DFT results

Compound; Symmetry; System; Method; Remark; Result
amorphous In-Ga-Zn oxide (In:Ga:Zn = 5:1:6); -; "Zn atom (bonded to 5 O; 3.77 Å from the defect) at an O vacancy (charge 0; the missing O was bonded to 2 In and 1 Ga; nearest metals Ga at 1.5 Å, In at 1.8 Å, Zn at 3.2 Å, In at 3.3 Å and Zn at 3.4 Å)"; HSE06 on r2SCAN geometries; "such values missed their lab check; a learned potential made the glass; includes a lasting rearrangement of the glass"; nuclear quadrupole coupling constant C_Q of ⁶⁷Zn 11.3 MHz
bond scission of adsorbed Ni(PF3)2 that gives Ni(PF3)* and PF3* on the Si-terminated (111) surface of NiSi2; -; -; harmonic transition-state theory on RPBE//rev-vdW-DF2; -; "log10(k_1/s⁻¹), forward step, T = 200 °C 1.5; log10(k_1/s⁻¹), forward step, T = 300 °C 3.4; log10(k_1/s⁻¹), forward step, T = 400 °C 4.8; common logarithm of the rate constant of the back reaction in s⁻¹ per site, at 300 °C and unit coverages 1.0"
non-crystalline SiO2 of normal mass density from a bond-switching simulation; -; one triplet O2 molecule, at the critical doorway of a single cell, a ring made of 7 Si and 7 O, centred 2.36 Å from the nearest atom in the unperturbed glass structure, O–O closest approach of 2.48 Å; transition-state theory on r2SCAN+rVV10; "this method missed its lab check on average over such films; the glass is a bond-switching model; the search can miss sites where the gas takes an electron or reacts; uncertain by an order of magnitude or more; this model of silica is too open, and so too permeable"; "log_10 of the 25 °C dilute-gas permeability through that cell, expressed in mol s⁻¹ m⁻¹ Pa⁻¹ -27.8; log_10 of the 200 °C dilute-gas permeability through that cell, expressed in mol s⁻¹ m⁻¹ Pa⁻¹ -23.2; log_10 of the 400 °C dilute-gas permeability through that cell, expressed in mol s⁻¹ m⁻¹ Pa⁻¹ -20.7; log_10 of the 900 °C dilute-gas permeability through that cell, expressed in mol s⁻¹ m⁻¹ Pa⁻¹ -18.2"
AlN(0001) with θ(NH2) = 0.75 and θ(NH3) = 0.25 per top-layer Al atom; -; reaction N-H* + HfCp(OMe)3 → N-Hf(C5H5)(OMe)2* + MeOH (HfCp(OMe)3 = (cyclopentadienyl)trimethoxohafnium), cell footprint 1.00 nm², gas pressure set to 10 Pa; transition-state theory on r2SCAN+rVV10; "this method missed its lab check on sticking probabilities; a lower path may exist; the polar slab has an unscreened field"; "log10 of the site-normalised net rate (s⁻¹) at 150 °C, parallel reactions not considered -11.1; log10 of the site-normalised net rate (s⁻¹) at 250 °C, parallel reactions not considered -10.0; log10 of the site-normalised net rate (s⁻¹) at 350 °C, parallel reactions not considered -9.2; log10 of the site-normalised net rate (s⁻¹) at 450 °C, parallel reactions not considered -8.7"
gas-phase reaction W(iPr)Cl5 → WCl5 + iPr; -; -; ωB97M(2)//PBE0-D3(BJ); spin-orbit coupling is treated only roughly; bond-breaking enthalpy at 298 K 94.5 kJ mol⁻¹
a-HfO2 with 6.7 F/nm²; -; reaction F* + aniline → NHPh* + HF, 1.19 nm² supercell; HSE06-D3(BJ)//r2SCAN+rVV10; "not checked against measurements; one patch of a glass that a learned potential made; the slab has a lower form"; "energy of the adsorbed products relative to the separated reactants -0.21 eV; energy of the separated products relative to the separated reactants 0.81 eV; product desorption energy 1.02 eV"
polar orthorhombic (Pca21) HfO2 with Y on 12.5% of the cation sites and F on 6.25% of the anion sites; -; stress-free, one quasi-random Hf28Y4O60F4 cell; r2SCAN+rVV10; -; "average volume per cation 33.96 Å^3; avg. polar displacement of anions vs. ideal fluorite lattice sites 0.281 Å"
wurtzite BeO; P63mc; Li on Be's site, charge -1; DFT (r2SCAN); -; Li displacement from the ideal lattice site 0.01 Å
a-InGaZnO4 (cooling rate 3 K/ps); -; In atom (bonded to 6 O at 2.06 to 2.30 Å), defect-free, melt-quenched sample 5; HSE06 on r2SCAN geometries; "such values missed their lab check, which had only other elements; a learned potential made the glass"; ¹¹⁵In quadrupole coupling C_Q (eQV_zz/h) -178 MHz
α-GeTe; -; indium substituting for germanium, growth conditions chosen to minimise the dopant's formation energy, chemical potentials of -1.07 eV (In) and 0 eV (Ge) referenced to the elements; r2SCAN+rVV10 with HSE06 band edges; not checked against measurements; "formation energy in the 0 charge state with the Fermi level at the valence band maximum 0.88 eV; formation energy in the -1 charge state with the Fermi level at the valence band maximum 0.97 eV; formation energy ΔE_f with the Fermi level at the center of the bandgap 0.61 eV"
P42/mnm SnO2 with [Ge_Sn] = 1.7×10²¹ cm⁻³ (6.25% of Sn sites); -; neutral dopants in a periodic supercell, undoped r2SCAN lattice parameters, without SOC; DFT (r2SCAN); not checked against measurements; "shift of the valence band maximum on doping, referenced to the host atomic cores 0.079 eV; spectral weight P_Km(k) of the valence band edge state 97 %; Ge character at the top of the valence band 0.0 %; shift of the conduction band minimum on doping, referenced to the host atomic cores -0.121 eV; spectral weight retained by the conduction band edge 99 %; Ge-projected weight of the conduction-band edge 4.5 %"
the reaction Ru(MeCp)* → Ru(cyclo[C(CH2)CHCHCHCH])* + H* on Ru(0001); -; -; RPBE//rev-vdW-DF2; -; energy barrier for the surface reaction from the adsorbed initial state 1.12 eV
Si; -; oxygen–fluorine defect pair (O_i–F_i), charge -1, Cs symmetry, atom: the defect's O, with 2 Si as neighbours; DFT (r2SCAN); -; bond angle θ(Si-O-Si) 132 degrees
N vacancy in a TiN(001)/amorphous HfO2/TiN(001) stack with 5.2 more O per nm²; -; electrode site coordinated to 6 Ti, 4.3 Å in from interface 1, density per area 8.6×10¹³ cm⁻²; DFT (r2SCAN); "one site in one model; includes another atom's leaving its site; includes a wider rearrangement of the stack; not checked against measurements"; E_f at the electrode's E_F (N2 molecule reference) 2.39 eV
Si-O hydrolysis of Si(OSiH3)2(NH2)-OSiH3 (SiON cluster model) by H2O(l); -; associative reaction in pure water with 3 more waters included explicitly; ωB97M-V/C-PCM//B3LYP-D4; this method missed its lab check; "ΔG‡ at 25 °C (maximum rise in G from the reactants or any prior minimum) 91.4 kJ mol⁻¹; log10 of the Eyring rate constant per bond (s⁻¹) in pure water at 25 °C -3.2"
gaseous ReBr2; -; -; PBE0-D3(BJ); -; "molecular dipole moment 0.00 D; energy of the highest occupied molecular orbital -7.07 eV; computed HOMO–LUMO gap 3.43 eV; zero-point vibrational correction 3.5 kJ mol⁻¹; absolute entropy at 298 K (standard state) 323 J/(mol K); harmonic frequency of the strongest IR band 281 cm^-1"
clean Cu(111); -; "C atom (in C8H8O2Ru; bonded to H, 2 C and Ru; one of 4 alike) of reacted tricarbonyl(1,3-cyclohexadiene)ruthenium (split into C8H8O2Ru (on Cu) and CO (on Cu)), θ = 1.14 nm⁻²"; r2SCAN on r2SCAN+rVV10 geometries; other products may be lower; "C Bader charge (ground state) -0.14 e; net Bader charge of the core-ionized carbon atom, core-hole charge included -1.17 e; Bader electrons gained by the adsorbate upon core-hole creation (overestimates the charge transfer) 0.73; highest minus lowest initial-state C 1s core-level shift (CLS) among like atoms 0.29 eV"
polar orthorhombic Hf0.5Zr0.5O2 (space group Pca2_1) with 3.12% of the cations replaced by Ta and 1.56% of the anions replaced by N; -; zero external stress, random alloy modelled by one Zr16Hf15TaO63N SQS; DFT (r2SCAN); -; "one third of the trace of the static dielectric tensor at fixed strain 24.1; static dielectric tensor component ε_11 at fixed strain, with 1 along the long axis a 20.7; κ along b (static, fixed strain) 26.2; ε_c at fixed strain (static, polar axis) 25.5"
SiGe (space group F-43m) doped with 3.7×10²⁰ cm⁻³ Tl occupying 1.56% of the Ge sublattice; -; ordered alloy, neutral dopants in a periodic supercell, undoped r2SCAN lattice parameters, without SOC; TASK on r2SCAN geometries; not checked against measurements; "E_F depth below E_V (undoped host in the RBA, same hole density p) 0.213 eV; density of states at the Fermi energy for a rigid-band model of the pristine host with equal hole density 2.7e+21 per eV per cm³"
reaction H2O + Al(OH)2(OAlF2(H2O))(H2O) → AlF2(OH)(H2O) + Al(OH)3(H2O) in water; -; un-ionized molecules at 1 M in pure water, without explicit solvation; ωB97M-V/SMD//B3LYP-D4; checked against only a few measurements; "Gibbs free energy of reaction at 25 °C 35.0 kJ mol⁻¹; electronic reaction energy ΔE 63.4 kJ mol⁻¹"
monoclinic (P21/c) HfO2 with La on 6.25% and Al on 6.25% of cation sites and compensating vacancies on 3.12% of O sites; -; zero external stress, random alloy modelled by one Hf28La2Al2O62 SQS; r2SCAN+rVV10; -; "monoclinic angle β 98.1 degrees; average volume per cation 34.43 Å^3"
α-AlF3(01-12) with one added AlF3 unit; -; reaction Al(C2H5)* + F* + C2H6(g) → Al(C2H5)2* + HF(g) at the added Al atom (originally bonded to 5 F), 1.92 nm² cell; HSE06-D3(BJ)//r2SCAN+rVV10; "not checked against measurements; a state may be metastable"; ΔE of ligand uptake 2.29 eV
ZnO; -; magnesium substituting for zinc; r2SCAN with HSE06 band edges; -; only stable charge state q 0.00 e
CF2O(a) → CFO(a) + F(a) on the Co(0001) facet; -; -; RPBE//rev-vdW-DF2; -; E_TS − E(gas-phase reactant) 0.54 eV
an isolated pair of neutral Ag and Pb atoms; -; lowest electronic state found, spin-unrestricted; scalar-relativistic r2SCAN; -; "expectation value of the total spin-squared operator S² at r = 1.5 Å 3.76; expectation value of the total spin-squared operator S² at r = 1.6 Å 3.76; expectation value of the total spin-squared operator S² at r = 1.8 Å 0.75; expectation value of the total spin-squared operator S² at r = 2 Å 0.75; expectation value of the total spin-squared operator S² at r = 2.2 Å 0.75; expectation value of the total spin-squared operator S² at r = 2.4 Å 0.76"
tetragonal (P42/nmc) HfO2 with uncompensated O vacancies on 1.56% of the O sites; -; Hf32O63 periodic cell, no epitaxial constraint, relaxed lattice; DFT (LDA); not checked against measurements; "shortest pseudocubic lattice parameter 5.000 Å; intermediate pseudocubic lattice constant 5.000 Å; pseudocubic long-axis length 5.099 Å"
an O vacancy in amorphous In-Ga oxide (In:Ga = 1:1); -; mean over sites; hybrid DFT (HSE06); "a learned potential made the glass; not checked against measurements"; minimum single-hop barrier for vacancy migration, q = +2 0.75 eV
amorphous hydrogenated silicon carbide (a-SiC:H) containing 42 at.% hydrogen (Si40C44H60 model); -; one HF molecule, most favorable site in one cell, center to nearest glass atom 2.49 Å before insertion, shortest contact after insertion 1.59 Å for H–H; rev-vdW-DF2 on r2SCAN+rVV10 geometries; "not checked against measurements; the glass is a bond-switching model"; dissolution energy (referenced to the free gas, negative if favorable) -0.40 eV
Mo(100) slab, initially bare, with F surface coverage of 20.2 atoms per square nanometre; -; reaction 1/2 F2(g) → F(surface), 0.79 nm² surface cell; rev-vdW-DF2//r2SCAN+rVV10; "r2SCAN+rVV10 missed its lab check; a rebuilt layer, which a real surface needn't reach; r2SCAN+rVV10's magnetism here may be an artefact"; "cumulative average reaction energy up to this coverage, starting from zero -3.68 eV; incremental reaction energy, averaged from 15.2 per nm² up to this coverage -2.85 eV"
a-SiN:H with 20 at.% H (Si44N62H26 model); -; reaction Si-N + NH3 → Si-NH2 + H-N of one molecule with one Si-N bond, bond selected as typical, Si–N distance 1.71 Å, first shell of 4 N for the attacked Si and 3 Si for the leaving N, Si–N–Si angles involving the bond 111°, 131°; rev-vdW-DF2 on r2SCAN+rVV10 geometries; "barely checked against measurements; the glass is a bond-switching model; probably about 0.2 eV too low, to judge by coupled cluster on molecules; the attacked bond doesn't fully break"; "transition state energy E_TS (referenced to the free gas and pristine glass) 3.23 eV; activation energy E_a from the lowest-energy pre-reaction state at the bond 2.14 eV"
SiH3(NMe2) adsorbed on TiN(111), with a full layer of O in the places of the next N; -; adsorbed without dissociation, 1.08/nm²; r2SCAN+rVV10; "an idealized termination; a bond of the surface opens"; "Bader charge on the adsorbate (net, positive for electron loss) 0.20 e; ΔΦ -2.22 eV"
the aqueous cleavage of the Si-O bond of Si(OH)2F-OSiH3 (a cluster model of SiO2) by water (helped by H2SO4); -; 3 further explicit waters, etchant at 1 mol/L, its parts already together, associative path; ωB97M-V/SMD//B3LYP-D4; this method missed its lab check; "Gibbs free energy of the fourth transition state (Si-O bond cleavage) relative to the separated reactants at 25 °C 63.7 kJ mol⁻¹; G_rel of the product complex (25 °C, reference: infinitely separated reactants) 32.5 kJ mol⁻¹"